r²SCAN run on epsilon-AuSn2 finished: Drude plasma frequency = 3.42 eV, Fermi-surface rms average of vF = 5.97 ×10⁵ m/s, resistivity–mean free path product (ρλ) = 26.8 ×10⁻¹⁶ Ω m², ωp,min = 2.85 eV, Drude plasma energy (maximum over directions) = 3.71 eV, electrical resistivity times electron mean free path (ρ·λ) for transport along the best axis = 23.2 ×10⁻¹⁶ Ω m²